First-principles data

Crystal; Symmetry; System; Theory; Remark; Result
CSi2Ge; Pmn21; -; HSE06; -; density of states within about 0.4 eV of the Fermi energy 0.030 states/eV per atom
tetragonal Zn3Al; I4/mmm; neutral zinc vacancy (site 1 of 2), simulation box of 32 atoms; PBEsol; -; density of states within about 0.4 eV of the Fermi energy 0.320 states/eV per atom
monoclinic BaV2O6(0 1 0); C2/m; thickness t = 7.5 Å; PET-OMAD-S (machine-learned potential); -; surface energy per unit area 0.26 J/m2
hexagonal Ti3Ir2Ge3(10-10); P-62m; thickness t = 18.3 Å; optB88-vdW; doubtful: it includes the strain energy of another functional's geometry; surface energy per unit area 2.05 J/m2